Calculated properties

the SF₄CF₃ + F⁻ channel of DEA to gaseous CF₃SF₅ (parent molecule: trifluoromethylsulfur pentafluoride) was studied in r2SCAN-D4//ωB97X-D3(BJ) (remark: not checked against measurements), where its minimum energy thermochemically required for the reaction at 0 K equals 0.89 eV. Within harmonic transition-state theory on rev-vdW-DF2, dissociation of adsorbed BH₂OC(CF₃)(CHC(CF₃)(O)) into adsorbed BHOC(CF₃)(CHC(CF₃)(O)) and an adsorbed H atom on the (0001) surface of Ru (remark: this method missed its lab check on barriers; DFT didn't follow the whole path) is found to have a log10 kf(200 °C) in s⁻¹ of 11.8, a log10 kf(300 °C) in s⁻¹ of 11.9, a log10 kf(400 °C) in s⁻¹ of 12.0, a 300 °C reverse rate constant per site at unit coverages, log10(k/s⁻¹) of 8.7 and a reactive sticking coefficient at 300 °C (log10) of 0.0. Within optB88-vdW//r2SCAN+rVV10, the reaction [C2H5O]* + MoO2Cl2 → Cl* + [C2H5O]MoO2Cl at a full inhibitor layer of ethanol (bound by EtOH → C2H5O* + ½ H2; 6.7 per nm²), less one molecule per cell, on bare TiN(100) (1.78 nm² cell) (remark: not checked against measurements; its electronic state is in doubt) is found to have a net reaction energy with reactants and products at infinite separation of 0.20 eV. Within r2SCAN+rVV10, the etch step (*Si)(*SiH)2SiH + HCl(g) → (*Si)(*SiH)2SiCl + H2(g) (HCl replacing H) on Si(110), with one H on each top Si atom (1.25 nm² cell) is found to have a difference in outward supercell dipole between the transition state and the starting surface (TS minus surface) of -0.38 e Å, a Hirshfeld (stockholder) charge of the reacting silicon atom in the activated complex of 0.14 e, a Hirshfeld (stockholder) charge of the reacting chlorine atom in the activated complex of -0.21 e and a change in perpendicular dipole moment per cell from the starting surface to the end of the step (positive towards the vacuum, any evolved gas removed) of -0.11 e Å. Within ωB97M-V/C-PCM//B3LYP-D4 with no outer waters, the reaction of [Ga(H₂O)₆]³⁺ with C₆H₅O⁻ in water to give [Ga(C₆H₅O)(H₂O)₅]²⁺ and H₂O (ligand, in any protonation state: phenolate) (remark: the same calculation in ωB97M-V/SMD missed its lab check) is found to have a decadic logarithm of the complexation constant at 25 °C of 24.2. Within r2SCAN, P on Ge's site next to interstitial O in diamond-cubic Ge [Fd-3m] (at the measured lattice, charge +1, atom: P with 1 O at 1.57 Å and 3 Ge at 2.38 to 2.39 Å, part of the defect) is found to have a ground-state Bader charge of P of 0.56 e. A Ga atom (with a share of the trapped electrons; neighbours O at 1.86 and 1.94 Å; H at 2.15 Å; nearest metal Zn at 2.40 Å; 2.15 Å from the defect) at an O vacancy holding one H (charge -1; as H on metal; the missing O was bonded to 3 Ga; nearest metals Ga at 1.8 Å, Ga at 2.2 Å, Ga at 2.4 Å, Ga at 2.8 Å and Zn at 3.2 Å) in amorphous In-Ga-Zn-O (In:Ga:Zn = 1:4:1) was studied in LAK on r2SCAN geometries (remark: such values missed their lab check; a learned potential made the glass; it may ionize in a larger cell; metals trap two of the electrons, and in HSE06 such forms are almost never as stable as charge +1; the sign means little, as η is near 1), where its C_Q (e²qQ/h) of ⁷¹Ga equals 44.3 MHz and its asymmetry ηQ of the quadrupole coupling tensor equals 0.95. The reaction O-H* + SiMe2(NMe2)2 → O-SiMe2(NMe2)* + HNMe2 (SiMe2(NMe2)2 = bis(dimethylamino)dimethylsilane) on Cu₂O(100) with 5.6×10¹⁴ cm⁻² bridging OH (copper native oxide model) (1.43 nm² cell, gas at 10 Pa) was studied in transition-state theory on HSE06-D3(BJ)//r2SCAN+rVV10 (remark: r2SCAN+rVV10 missed its lab check on sticking probabilities), where its log10 of the net turnover frequency in s⁻¹ at 150 °C, neglecting competing reactions equals -3.2, its log10 of the net turnover frequency in s⁻¹ at 250 °C, neglecting competing reactions equals -3.1, its log10 of the net turnover frequency in s⁻¹ at 350 °C, neglecting competing reactions equals -3.1 and its log10 of the net turnover frequency in s⁻¹ at 450 °C, neglecting competing reactions equals -3.1. Within r2SCAN ΔSCF, an In atom (neighbours O at 2.10, 2.10, 2.21 and 2.21 Å; H at 1.85 Å; nearest metal Ga at 3.18 Å; 1.85 Å from the defect) at an O vacancy holding one H (charge +1; as H on metal; the missing O was bonded to 3 Ga; nearest metals Ga at 1.6 Å, Ga at 2.1 Å, Ga at 2.7 Å, Ga at 2.8 Å and In at 3.3 Å) in amorphous InGaZnO4 (cooled at 3 K/ps) (remark: not checked against measurements; a learned potential made the glass; includes a lasting rearrangement of the glass; without the cell's charged background, about 0.2 eV higher per unit of positive charge) is found to have an indium 3d core-level binding energy minus its mean value in the film without defects of -0.14 eV. Within PBE0-D3(BJ)//ωB97X-D3(BJ), the gas-phase dissociation Mo(CO)4(PF3) → Mo(CO)3(PF3) + CO (remark: not checked against measurements) is found to have a BDE at 0 K of 1.74 eV. Within r2SCAN, the Ga-In complex formed by replacing two Ag atoms with one Ga and one In in elemental silver (Ag) [Fm3̄m] (108-site supercell, 3.06 Å apart, on lattice sites 2.90 Å apart, sharing 4 host neighbours) is found to have a shortest indium-silver distance of 2.92 Å and a distance of the indium atom from its nominal lattice position of 0.02 Å. Within HSE06 ΔSCF on r2SCAN+rVV10 geometries, a surface O atom (bonded to 2 H and Hf; donating an H bond to Cl; 0.2 Å above the adsorbate-free surface's top heavy atom) beside intact adsorbed TiCl4 on hydroxylated (1̄11) face of monoclinic-phase HfO₂ bearing 2.3 terminal and 2.3 bridging OH groups per square nanometer (coverage 0.76 per nm²) (remark: its lab check passed, but had no case like this; a bond of the surface opens) is found to have a binding energy Eb of the oxygen 1s level with respect to the vacuum level of the surface without adsorbates (calibrated to one measured line) of 539.42 eV and an O 1s CLS relative to the substrate component of 4.23 eV. the reaction Ru(tmm)* → Ru* + tmm* on Al-terminated RuAl(100) (tmm: trimethylenemethane) was studied in rev-vdW-DF2 (remark: this method puts whole depositions too far uphill), where its energy of reaction with all species adsorbed separately equals 0.10 eV. Substitutional cobalt on the gallium site (CoGa) in β-gallia (in its lowest form at each charge) was studied in DD-r2SCAN (remark: the spin is unsure; not checked against measurements), where its V_rel (q = 0) equals -2.8 Å³, its biaxial strain coefficient of the formation energy, (001) plane, tensile strain positive, charge state q = 0 equals 49 meV/% and its ∂E_form/∂ε for [100] uniaxial loading with free lateral relaxation, tensile strain positive, charge 0 equals 10 meV/%. An O atom (bonded to 4 In; 3.90 Å from the defect) at interstitial H (charge -1; as a hydroxyl; nearest metals In at 2.6 Å, In at 2.7 Å, In at 2.7 Å, Zn at 2.8 Å and Ga at 2.9 Å) in amorphous In-Ga-Zn-O (In:Ga:Zn = 5:1:6) was studied in LAK on r2SCAN geometries (remark: such values missed their lab check; a learned potential made the glass; metals trap two of the electrons, and in HSE06 such forms are almost never as stable as charge +1; includes a lasting rearrangement of the glass), where its ¹⁷O quadrupole coupling constant (C_Q) equals -1.65 MHz. adsorbed AsH₃ on the Si₀.₅Ge₀.₅(100)-2×1 surface with singly H-terminated dimers (one H per dimer atom) (coverage 0.82 per nm², intact) was studied in r2SCAN+rVV10 (remark: one random arrangement of the alloy), where its nearest nonbonded approach of adsorbate As to surface H equals 2.97 Å and its maximum change in As–H bond length upon adsorption equals 0.004 Å. Within ωB97M-V/SMD//B3LYP-D4, the aqueous cleavage of the Si-Si bond of SiH2(SiH3)-SiH3 (a cluster model of silicon) by HF with acetic acid (3 further explicit waters, etchant at 1 mol/L, its parts already together, associative path) (remark: this method missed its lab check; in ωB97M-V/SMD it lies below a neighboring minimum, so is no barrier from that side) is found to have a ΔG‡(TS1) relative to separated reactants (Si–F formation + 3 H transfers, 25 °C) of 80.4 kJ/mol. Within B2GP-PLYP-D3(BJ)//ωB97X-D3(BJ), the reaction RuBr₂(CO)(g) → RuBr₂(g) + CO(g) (remark: not checked against measurements) is found to have a BDE at 0 K of 1.51 eV. Within rev-vdW-DF2 on r2SCAN+rVV10 geometries, one Xe atom in non-crystalline SiO₂ (at one cell's bottleneck, in a ring of 9 Si and 9 O atoms, centred 2.21 Å from the nearest atom of the undisturbed glass, closest contact Xe to O 2.81 Å) (remark: not checked against measurements; a learned potential made the glass) is found to have a permeation barrier (highest point on the lowest-barrier path through the glass, relative to the free gas) of 2.47 eV and a diffusion barrier (highest point on the lowest-barrier path through the glass, relative to the lowest-energy site) of 2.90 eV. the gas-phase ion-pair formation e⁻ + MoCp2Cl2 → MoCp2Cl⁺ + Cl⁻ + e⁻ was studied in PBE0-D3(BJ)//ωB97X-D3(BJ) (remark: not checked against measurements; a ground state's spin is unsure), where its minimum energy thermochemically required for the reaction at 0 K equals 5.60 eV. Within ωB97M-V//ωB97X-D3(BJ), the bimolecular gas-phase exchange SiH₃N(CH₃)₂ + SiH₂Cl₂ → SiH₃Cl + SiH₂ClN(CH₃)₂ is found to have an Eckart tunneling correction factor for the highest transition state at 100 °C of 1, an Eckart tunneling correction factor for the highest transition state at 200 °C of 1, an Eckart tunneling correction factor for the highest transition state at 300 °C of 1 and an Eckart tunneling correction factor for the highest transition state at 400 °C of 1. Tetrakis(dimethylamido)zirconium adsorbed on clean W(110) surface (1.13 nm² cell) was studied in transition-state theory on rev-vdW-DF2//r2SCAN+rVV10 (remark: this method missed its lab check on desorption), where its Arrhenius activation energy for molecular desorption (250 °C) equals 3.55 eV, its common logarithm of k_des in s⁻¹ for the molecularly adsorbed species leaving intact at 150 °C equals -18.1, its common logarithm of k_des in s⁻¹ for the molecularly adsorbed species leaving intact at 250 °C equals -10.0, its common logarithm of k_des in s⁻¹ for the molecularly adsorbed species leaving intact at 350 °C equals -4.5 and its common logarithm of k_des in s⁻¹ for the molecularly adsorbed species leaving intact at 450 °C equals -0.6. SiBr₂CH₃(ads) → CH₃(ads) + SiBr₂(ads) on NbSi₂(101̄2) with Si termination was studied in harmonic transition-state theory on optB88-vdW//rev-vdW-DF2 (remark: the same calculation in rev-vdW-DF2 missed its lab check on barriers), where its log10 kf(200 °C) in s⁻¹ equals 1.1, its log10 kf(300 °C) in s⁻¹ equals 3.0, its log10 kf(400 °C) in s⁻¹ equals 4.4 and its 300 °C reverse rate constant per site at unit coverages, log10(k/s⁻¹) equals 3.9. Within HSE06 on r2SCAN geometries, gallium(III) arsenide (GaAs) [F4̄3m] (in tension along [100], other stresses relaxed) (remark: the same calculation in r2SCAN missed its lab check; a rough estimate, from a coarse k-mesh) is found to have an estimated ideal tensile strength σ_ideal at the r2SCAN peak-stress strain of 23.0 GPa.